At the optB88-vdW//rev-vdW-DF2 level, the NbCl₅* + SiCl₃* → NbCl₄* + SiCl₄* step on the (101̄2) surface of NbSi₂ with Si termination (remark: this method puts whole depositions too far uphill) shows a ΔE_rxn (species adsorbed separately) of 0.46 eV. According to DD-PBE0 on HSE06 geometries, interstitial Ti in 4H-SiC in P63mc (4H polytype, charge +2, spin 1, about C3v symmetry, nucleus: Si with 4 C at 1.84 to 1.97 Å and 1 Ti at 2.52 Å, 2.52 Å from the atom with the most spin, mean of 3 alike) (remark: the isotropic part lacks core polarization) has a ²⁹Si a_iso of 8.17 MHz and a silicon-29 dipolar hyperfine coupling constant (A∥ − A_iso)/2 of 0.24 MHz. At the ωB97M-V without VV10//ωB97X-D3(BJ) level, gaseous Ag(CO) (name: carbonylsilver) shows a total dipole moment of 0.69 D. At the r2SCAN-D4//ωB97X-D3(BJ) level, the gas-phase dissociative ionization e⁻ + ZnMe2(NMe3) → ZnMe2 + NMe3⁺ + 2 e⁻ (remark: not checked against measurements) shows a thermochemical onset at 0 K of 7.87 eV. According to r2SCAN+rVV10//rev-vdW-DF2, Zn(C2H5) adsorbed on Co(0001) (remark: the same calculation in rev-vdW-DF2 missed its lab check) has a formation energy w.r.t. Zn(s) + CH₄(g) + H₂(g) of 0.95 eV. At the r2SCAN-D4/SMD//B3LYP-D4 level, Si-H bond cleavage in SiH(GeH₃)₂-H (SiGe cluster model) by aqueous OH⁻ (3 further explicit waters, etchant at 1 mol/L, associative path) (remark: this method missed its lab check) shows a Gibbs free energy of the reactant complex relative to the separated reactants at 25 °C of 30.9 kJ mol⁻¹, a free energy of the Si–O bond-forming transition state TS1 relative to the isolated reactants at 25 °C of 53.2 kJ mol⁻¹, a ΔG(INT1, adduct) at 25 °C relative to separated reactants of 25.9 kJ mol⁻¹, a G(TS2) − G(separated reactants) for the Si–H bond-breaking step at 25 °C of 67.6 kJ mol⁻¹, a free energy of intermediate 2, with the bond cleaved and a new group on the centre, relative to the isolated reactants at 25 °C of 50.6 kJ mol⁻¹ and a G(product complex) − G(separated reactants) at 25 °C of -61.7 kJ mol⁻¹. According to DFT-HSE06, the +2 charge state of a peroxide created by self-trapping of holes in a-In-Zn-O (In-to-Zn ratio of 2 to 1) (mean over sites at the top of the valence band) (remark: a learned potential made the glass; not checked against measurements, and a related check on crystals missed) has a (0/+2) CTL below the CBM of 1.10 eV and a (0/+2) CTL above the VBM of 0.82 eV. At the transition-state theory on HSE06-D3(BJ)//r2SCAN+rVV10 level, the reaction [C4H9O3P]H* + MoOCl4 → [C4H9O3P]MoOCl3* + HCl at a full inhibitor layer of butylphosphonic acid (bound by BuPO3H2 + OH* → PC4H10O3* + H2O; 5.4 per nm²) on a-Al₂O₃ (7.2 OH/nm²) (1.11 nm² cell, gas at 10 Pa) (remark: not checked against measurements; from a constrained structure, not a true saddle; one patch of a glass that a learned potential made; the reference layer relaxed to a lower form; the slab has a lower form; the true top may be higher; with estimated vibrations) shows an Arrhenius activation energy for reaction from the adsorbed state (400 °C) of 1.49 eV, a log10 k_fwd (k_fwd in s⁻¹, adsorbed reactant) at 400 °C of 1.1 and a log10 of the reaction probability at 400 °C of -12.2. At the HSE06 on r2SCAN+rVV10 geometries level, rutile TiO2 with 2 Al for Ti and 1 O vacancy in 8 formula units (one quasi-random cell, stress-free, space group Cm) (remark: not checked against measurements) shows a calculated bandgap of 3.8 eV. At the DD-r2SCAN level, a Co substitutional on Zr in m-ZrO₂ (net spin 4 μB at charge -1 and 3 μB at charge -2) (remark: the host also self-traps holes; from an extrapolated curve; such barriers missed their lab check, and real ones can be far lower) shows a classical hole capture barrier at charge -2 from the configuration coordinate diagram of 0.63 eV. At the PBE0-D3(BJ)//ωB97X-D3(BJ) level, the gas-phase electron-impact dissociative ionization ReBr₂ + e⁻ → Br⁺ + ReBr + 2e⁻ (remark: not checked against measurements; a ground state's spin is unsure) shows a thermochemical onset at 0 K of 15.87 eV. According to detailed balance with unit sticking on rev-vdW-DF2, the surface ring cyclo[CH₂CH₂CH₂CH₂CH₂CH₂CHCH] on Si-terminated IrSi(011) (in the setting with b < a < c) (remark: this method missed its lab check on binding energies) has a log10 of the rate constant for desorption in s⁻¹ at 200 °C of 3.8, a log10 of the rate constant for desorption in s⁻¹ at 300 °C of 6.3 and a log10 of the rate constant for desorption in s⁻¹ at 400 °C of 8.1. At the DFT-r2SCAN level, oxygen vacancy with 2 incorporated hydrogen atoms near the interface of amorphous HfO₂ on amorphous InGaZn₄O₇ (0.9 Å into the amorphous InGaZn4O7 from interface 2) (remark: one site in one model; includes a wider rearrangement of the stack; not checked against measurements) shows an interstitial-H binding energy (positive if bound) relative to 2 separate H_i 5.8 Å into amorphous InGaZn₄O₇, Fermi energy at the a-InGaZn₄O₇ CBM of 1.52 eV. According to scalar-relativistic Hartree-Fock, a pair of neutral B and Ba atoms in vacuum (lowest electronic state found, spin-unrestricted) (remark: unlike r2SCAN's) has a net number of unpaired spins at a separation of 1.8 Å of 3. At the transition-state theory on r2SCAN+rVV10 level, the reaction Ru(EtCp)2 → C14H17Ru* + H* (by C-H scission; Ru(EtCp)2 = bis(ethylcyclopentadienyl)ruthenium) at a full inhibitor layer of hexanethiol (bound by HexSH → C6H13S* + ½ H2; 5.7 per nm²) on bare Ru(0001) (1.57 nm² cell, gas at 10 Pa) (remark: not checked against measurements; a structure isn't fully relaxed; from a constrained structure, not a true saddle; the inhibitors move aside, over an unknown barrier; with estimated vibrations) shows an Arrhenius activation energy for reaction from the adsorbed state (250 °C) of 5.75 eV, a log10 A (s⁻¹), reaction from the adsorbed state, 250 °C of 12.8, a log10 k_fwd (k_fwd in s⁻¹, adsorbed reactant) at 250 °C of -42.6 and a log10 of the reaction probability at 250 °C of -58.0. According to DFT-HSE06, a Re substitutional on Si in beta-Si₃N₄ in P6₃/m, no. 176 (net spin 1 μB at charge 0 and 0 μB at charge -1) has a generalised configuration coordinate offset ΔQ between the 0 and -1 charge states of 1.66 amu^½ Å and a maximum ionic displacement between the 0 and -1 charge states of 0.10 Å.